Calculated properties

reaction [Hf(OH)4(H2O)2] + C6H13NO4 ⇌ [Hf(C6H10NO4)(OH)(H2O)2] + 3 H2O in aqueous solution, ligand, in any protonation state: bicinate | PBE0-D3(BJ)/SMD//B3LYP-D4 with no outer waters (remark: not checked against measurements, and ωB97M-V/SMD's mean absolute error on binding constants is 9.3 log units) | logarithmic equilibrium constant log K at 25 °C: 7.9
conversion of [Hf(C2H4NO2)(OH)5]²⁻ and C2H5NO2 to [Hf(C2H4NO2)2(OH)4]²⁻ and H2O in the aqueous phase, ligand, in any protonation state: glycinate | r²SCAN-D4/SMD//B3LYP-D4 with no outer waters (remark: not checked against measurements, and ωB97M-V/SMD's mean absolute error on binding constants is 9.3 log units) | logarithmic equilibrium constant log K at 25 °C: 2.5
aqueous complexation of [Ge(OH)4] by C6H6O3 to produce [Ge(C6H5O3)(OH)3(H2O)], ligand, in any protonation state: maltolate | PBE0-D3(BJ)/SMD//B3LYP-D4 with 12 explicit outer waters (remark: not checked against measurements, and ωB97M-V/SMD's mean absolute error on binding constants is 2.5 log units) | logarithmic equilibrium constant log K at 25 °C: 3.6
[Zr(OH)4(H2O)2](aq) + C6H6O(aq) = [Zr(C6H5O)(OH)3(H2O)2](aq) + H2O, ligand, in any protonation state: phenolate | ωB97M-V/SMD//B3LYP-D4 with 12 explicit outer waters plus a DLPNO-CCSD(T) correction found without them (remark: not checked against measurements, and ωB97M-V/SMD's mean absolute error on binding constants is 2.5 log units) | logarithmic equilibrium constant log K at 25 °C: 3.6
aqueous complexation of [B(H2PO4)(OH)2] by H3PO4 to produce [B(H2PO4)2(OH)(H2O)], ligand, in any protonation state: phosphate | r²SCAN-D4/SMD//B3LYP-D4 with no outer waters (remark: not checked against measurements, and ωB97M-V/SMD's mean absolute error on binding constants is 9.3 log units) | logarithmic equilibrium constant log K at 25 °C: -0.9
[WO2(C2H3O2)(OH)(H2O)2](aq) + C2H4O2(aq) = [WO2(C2H4O2)2(OH)2](aq) + H2O, ligand, in any protonation state: acetate | ωB97M-V/SMD//B3LYP-D4 with 12 explicit outer waters (remark: not checked against measurements, and ωB97M-V/SMD's mean absolute error on binding constants is 2.5 log units) | logarithmic equilibrium constant log K at 25 °C: -3.5 | ΔrG⦵(25 °C): 19.8 kJ mol⁻¹
the aqueous equilibrium [TaO(OH)3(H2O)2] + C5H9NO2 ⇌ [Ta(C5H9NO2)(OH)5] + H2O, ligand, in any protonation state: L-prolinate | ωB97M-V/SMD//B3LYP-D4 with 12 explicit outer waters (remark: not checked against measurements, and ωB97M-V/SMD's mean absolute error on binding constants is 2.5 log units) | logarithmic equilibrium constant log K at 25 °C: 0.2 | ΔrG⦵(25 °C): -1.4 kJ mol⁻¹
the aqueous equilibrium [MoO4]²⁻ + H3PO4 ⇌ [MoO3(HPO4)]²⁻ + H2O, ligand, in any protonation state: phosphate | r²SCAN-D4/SMD//B3LYP-D4 with 12 explicit outer waters (remark: not checked against measurements, and ωB97M-V/SMD's mean absolute error on binding constants is 2.5 log units) | logarithmic equilibrium constant log K at 25 °C: 0.8
[WO2(OH)2(H2O)2](aq) + C2H4O2(aq) = [WO2(C2H3O2)(OH)(H2O)2](aq) + H2O, ligand, in any protonation state: acetate | ωB97M-V/SMD//B3LYP-D4 with 12 explicit outer waters (remark: not checked against measurements, and ωB97M-V/SMD's mean absolute error on binding constants is 2.5 log units) | logarithmic equilibrium constant log K at 25 °C: 1.6 | ΔrG⦵(25 °C): -9.1 kJ mol⁻¹
[Zr(H2PO4)(OH)(H2O)6]²⁺ + H3PO4 ⇌ [Zr(H2PO4)2(H2O)6]²⁺ + H2O in water, ligand, in any protonation state: phosphate | r²SCAN-D4/SMD//B3LYP-D4 with 12 explicit outer waters (remark: not checked against measurements, and ωB97M-V/SMD's mean absolute error on binding constants is 2.5 log units) | logarithmic equilibrium constant log K at 25 °C: 0.6
complex formation in water (C6H6O3 + [WO4]²⁻ → [WO3(C6H5O3)(OH)]²⁻), ligand, in any protonation state: maltolate | ωB97M-V/C-PCM//B3LYP-D4 with no outer waters (remark: not checked against measurements, and ωB97M-V/SMD's mean absolute error on binding constants is 9.3 log units) | logarithmic equilibrium constant log K at 25 °C: -2.8
conversion of [Sn(OH)6]²⁻ and C2H5NO2 to [Sn(C2H4NO2)(OH)5]²⁻ and H2O in the aqueous phase, ligand, in any protonation state: glycinate | PBE0-D3(BJ)/SMD//B3LYP-D4 with 12 explicit outer waters (remark: not checked against measurements, and ωB97M-V/SMD's mean absolute error on binding constants is 2.5 log units) | logarithmic equilibrium constant log K at 25 °C: 0.4
[CrO2(OH)2](aq) + C6H8O7(aq) = [CrO2(C6H7O7)(OH)](aq) + H2O, ligand, in any protonation state: citrate | r²SCAN-D4/SMD//B3LYP-D4 with no outer waters (remark: not checked against measurements, and ωB97M-V/SMD's mean absolute error on binding constants is 9.3 log units) | logarithmic equilibrium constant log K at 25 °C: -2.2
ligand exchange between [WO2(C2H4NO2)(OH)2]⁻ and C2H5NO2 yielding [WO3(C2H4NO2)(C2H5NO2)]⁻ and H2O in aqueous solution, ligand, in any protonation state: glycinate | LC-ωPBE-D3(BJ)/SMD//B3LYP-D4 with no outer waters (remark: not checked against measurements, and ωB97M-V/SMD's mean absolute error on binding constants is 9.3 log units) | logarithmic equilibrium constant log K at 25 °C: -1.1
reaction of [Hf(OH)2(H2O)6]²⁺ with C6H5NO2 in water to give [Hf(C6H4NO2)(OH)(H2O)5]²⁺ and 2 H2O, ligand, in any protonation state: picolinate | PBE0-D3(BJ)/SMD//B3LYP-D4 with no outer waters (remark: not checked against measurements, and ωB97M-V/SMD's mean absolute error on binding constants is 9.3 log units) | logarithmic equilibrium constant log K at 25 °C: 7.5
reaction [Ru(OH)4(H2O)2] + C2H2O4 ⇌ [RuO(C2O4)(H2O)3] + 2 H2O in aqueous solution, ligand, in any protonation state: oxalate | r²SCAN-D4/SMD//B3LYP-D4 with 12 explicit outer waters (remark: not checked against measurements, and ωB97M-V/SMD's mean absolute error on binding constants is 2.5 log units) | logarithmic equilibrium constant log K at 25 °C: 6.0